r2SCAN+rVV10 predicts that Mg2HfB6 [P6/mmm, No. 191] has a solar-weighted absorptance of a planar surface of 51 %, a plasmonic quality factor −ε1/ε2 at 633 nm of 0.01, an optical reflectivity at a wavelength of 633 nm of 47 % and a reflectance difference between polarizations at 633 nm of 5 points. HSE06 gives Cs2HfSe2S [Cmcm, No. 63] a theoretical bandgap of 2.45 eV. r²SCAN predicts that alpha-LiNH2 has a total magnetic moment per atom of 0.00 μB/atom. r2SCAN+rVV10 predicts that CaAuAs [P63/mmc, No. 194] has a density of 7.86 g/cm³, a signed distance to the hull of all other phases (positive above) of -115 meV atom⁻¹, an atomisation energy per atom of 4.01 eV/atom and a DOS(EF) of 0.03 per eV per atom.